{"compound": "InGa3N3As", "space_group": "Cm, #8", "system": "(010) facet, 7.0 Å film", "method": "HISS", "calculated minimum direct band gap [eV]": 1.975}
{"compound": "In4AlP4Sb", "space_group": "Cm, #8", "system": "(11-20) facet, 8.4 Å film", "method": "vdW-DF-cx", "calculated minimum direct band gap [eV]": 1.169}